Calculated properties

LAK on r2SCAN geometries run on In-Zn-O in the amorphous phase (In:Zn at. ratio 5:1), O atom (bonded to 2 In and 1 Zn; 3.27 Å from the defect) at two interstitial H from a split H2 (charge 0; as one H on metal and a hydroxyl; the metals nearest to either H are In at 1.8 Å, Zn at 2.3 Å, Zn at 2.4 Å, In at 2.8 Å and In at 2.8 Å) (remark: such values missed their lab check; a learned potential made the glass) finished: C_Q(¹⁷O) = 3.08 MHz
LAK on r2SCAN geometries run on amorphous In-Ga-Zn oxide (In:Ga:Zn = 5:1:6), O atom (bonded to 3 In and 1 Ga at 1.83 to 2.65 Å), defect-free, quenched sample 5 (remark: such values missed their lab check; a learned potential made the glass) finished: C_Q(¹⁷O) = 3.27 MHz